Calculations on the reaction [C6H7N]* + HfCl4 → [C6H7N]·HfCl4* at a full inhibitor layer of aniline (bound by aniline → C6H6N* + H*; 1.7 per nm²) on pristine amorphous HfO2 (cell footprint 1.19 nm²) with ωB97M-V//r2SCAN+rVV10 (remark: not checked against measurements; one patch of a glass that a learned potential made) yield a reaction energy (from the separated reactants to the adsorbed products) of -1.88 eV and a reaction energy (from the separated reactants to the separated products) of 1.30 eV.
With r2SCAN+rVV10, we obtain for the reaction C4H12NSi* → CH3* + C3H9NSi* at a full inhibitor layer of bis(dimethylamino)dimethylsilane (bound by SiMe2(NMe2)2 → SiC4H12N* + C2H6N*; 1.1 per nm²) on clean (100)-oriented TiN surface (cell footprint 1.78 nm²) (remark: this method missed its lab check on layers' densities and losses; the products may lie far above their lowest places) a reaction energy (to the adsorbed products) of 1.44 eV.